According to hybrid DFT (HSE06), Ca2SnO4 in Pbam has a theoretical least direct gap of 4.61 eV, a density of 4.79 g/cm³ and an energy above competing phases of -24 meV/atom. As measured, Ca2SnO4 (Pbam) has a band gap of 5.05 eV.
At the hybrid DFT (HSE06) level, Sr2Ti3O8 in C2/m shows a theoretical least direct gap of 3.58 eV.
At the hybrid DFT (HSE06) level, SrAlTaO5 in C2/c, No. 15 shows a theoretical least direct gap of 5.63 eV and a theoretical band gap with spin-orbit coupling of 5.47 eV.
According to hybrid DFT (HSE06), Cs2Ba(TeO3)2 in R-3m has a theoretical least direct gap of 4.84 eV.